Ir(acac)(CO) adsorbed on Ir(100), acac: acetylacetonate / rev-vdW-DF2 / minimum Ir-Ir bond length between adsorbate and surface 2.59 Å / smallest bond length between C of the adsorbate and Ir of the surface 2.16 Å / smallest bond length between O of the adsorbate and Ir of the surface 2.00 Å / max. C-C bond length (adsorbate) 1.51 Å / max. C-O bond length (adsorbate) 1.38 Å / intra-adsorbate Ir–O bond length 2.33 Å